PBEsol+U+SOC predicts that C10H24Cu2N4O8 (P-1) (remark: not the ground state) has a total magnetic moment per atom of 0.0 μ_B/atom. PBEsol predicts that Co4MnTi (F-43m, #216) has a total magnetic moment per atom of 1.3 μ_B/atom. HSE06 predicts that Co6Ge4Ir (P3m1, #156) has a total magnetic moment per atom of 0.9 μ_B/atom. AM05+SOC gives IrNi5 (P-62m, #189) a total magnetic moment per atom of 0.6 μ_B/atom. rVV10 gives MoBr4 (C2/m) a total magnetic moment per atom of 0.2 μ_B/atom. AM05 predicts that dicobalt boride (I4/mcm, #140) (FM spin arrangement) has a total magnetic moment per atom of 0.7 μ_B/atom. Experiment gives Co2B (I4/mcm) a saturation moment per atom of 0.507 μB (printed per 3d atom). PBEsol predicts that C6CrNb2Ta3 (P3m1, #156) (ε = -4.5% along [1-100], all other strain components zero) has a total magnetic moment per atom of 0.1 μ_B/atom. HSE03 gives Al2CoCu6Pt3 (Cm, #8) a total magnetic moment per atom of 0.2 μ_B/atom. rVV10 gives Fe2PtNiN (P4/mmm) a total magnetic moment per atom of 1.2 μ_B/atom. HSE06 predicts that Fe2GeMn2Sc4Si3 (Pm, #6) has a total magnetic moment per atom of 1.1 μ_B/atom. r2SCAN predicts that Co5Cu2Ru (P-6m2, #187) ([11-20], [0001] shear strain component = +2.25%) has a total magnetic moment per atom of 1.2 μ_B/atom. r2SCAN gives Co3W (Pm-3n, #223) (FM spin arrangement) a total magnetic moment per atom of 0.7 μ_B/atom. PBEsol predicts that Co2Cu3Mo (P-6m2, #187) has a total magnetic moment per atom of 0.5 μ_B/atom. rVV10 gives INdO (P4/nmm, #129) (lattice parameters set to NdOAt values) a total magnetic moment per atom of 1.0 μ_B/atom. EV93 predicts that La3MnSb5 (P6_3/mcm, #193) has a total magnetic moment per atom of 0.4 μ_B/atom. rVV10 gives Br2CrI (C2, #5) (AFM, alternating (001) planes) a total magnetic moment per atom of 0.0 μ_B/atom. r²SCAN+D3(BJ) gives C2HfN2V2Zr (C2/m, #12) a total magnetic moment per atom of 0.3 μ_B/atom. HSE12s predicts that Fe7Ni (Fm-3m, #225) (remark: not the ground state) has a total magnetic moment per atom of 2.9 μ_B/atom. PBEsol gives AuCoIn2 (P3m1, #156) a total magnetic moment per atom of 0.3 μ_B/atom. HSE06 predicts that GdPdSn (P-62m) has a total magnetic moment per atom of 2.4 μ_B/atom. PBEsol predicts that GaMnNiPt (F-43m, #216) (under 12 GPa) has a total magnetic moment per atom of 1.0 μ_B/atom. HSE06 predicts that As2La2MnSe2Zn (P-4m2, #115) (remark: not the ground state) has a total magnetic moment per atom of 0.0 μ_B/atom. PBEsol gives VMn3Se6 (R-3) (+1.6% biaxial strain in the (0001) plane) a total magnetic moment per atom of 1.0 μ_B/atom. r2SCAN predicts that Co5Pd2Pt3 (P3m1, #156) (lattice parameters set to Fe3Co5Pd2 values) has a total magnetic moment per atom of 1.1 μ_B/atom. HISS gives Fe5Ru4Si3 (Imm2, #44) a total magnetic moment per atom of 1.3 μ_B/atom. PBEsol gives iron metagermanate (Cmcm, #63) a total magnetic moment per atom of 0.8 μ_B/atom. r²SCAN+SOC predicts that Al3CeFe2 (P6/mmm, #191) (remark: doubtful) has a total magnetic moment per atom of 0.0 μ_B/atom. optB88-vdW gives FeGaPt2 (I4/mmm, #139) a total magnetic moment per atom of 0.8 μ_B/atom. rVV10 predicts that osmium(VI) fluoride (R-3, #148) has a total magnetic moment per atom of 0.3 μ_B/atom. HLE17 predicts that Al3Fe2Ir (P4/mmm, #123) has a total magnetic moment per atom of 0.6 μ_B/atom. HSE06 gives FePdF6 (R-3) a total magnetic moment per atom of 0.5 μ_B/atom. HSE06 gives MoMnCu6 (P-6m2) (remark: not the ground state) a total magnetic moment per atom of 0.6 μ_B/atom.